At the WC level, Ir4SeO7 in P1 (dopants on mutually distant sites) shows a density of states within about 0.4 eV of the Fermi energy of 0.512 states/eV per atom.